When Se19 Ta14 Te7 (R3) is calculated with r2SCAN+rVV10, the compression modulus is 61 GPa.